Mn$_{2}$FeGa$_{3}$ (#64) / r2SCAN / elastic constant C$_{11}$: 175 GPa / elastic constant C$_{12}$: 74.8 GPa / elastic constant C$_{13}$: 73.8 GPa / elastic constant C$_{22}$: 183 GPa / elastic constant C$_{23}$: 90.7 GPa / elastic constant C$_{33}$: 185 GPa
Sc$_{6}$SnGe$_{2}$S$_{3}$ (#12), 119Sn Mössbauer spectrum / r2SCAN / tin isomer shift referenced to SnO$_{2}$ or CaSnO$_{3}$: 2.04 mm/s / quadrupole splitting ΔE$_{Q}$ of Sn: 1.24 mm/s / V$_{zz}$(Sn): -13.2 ×10²¹ V/m² / EFG asymmetry parameter η at the Sn site: 0.91